Simulation summary

GeSiO4 (Cc) was studied in HSE06@PBE, where its calculated band gap E_g equals 6.25 eV. Within PBE, cubic perovskite YAlO₃ (Pm3̄m, no. 221) is found to have a calculated band gap E_g of 2.86 eV. Within revTPSS, rhombohedral MoReS₄ (R3m, no. 160) is found to have a calculated band gap E_g of 0.00 eV. Within PBEsol, trigonal TiCrN (P3m1, no. 156) is found to have a calculated band gap E_g of 0.00 eV. tetragonal Bi₂O₂Se (I4/mmm, no. 139) was studied in HSE06@PBE, where its calculated band gap E_g equals 1.09 eV. Within PBE, tetragonal LaRuSi (P4/nmm, no. 129) (-4.5% biaxial strain parallel to (001)) is found to have a calculated band gap E_g of 0.00 eV. hexagonal CdZnSn (P6̄m2, no. 187) (at a pressure of 8 GPa) was studied in LDA, where its calculated band gap E_g equals 0.00 eV. tetragonal HfSnSi₂O₈ (I4̄m2, no. 119) was studied in HSE06@PBE, where its calculated band gap E_g equals 4.40 eV.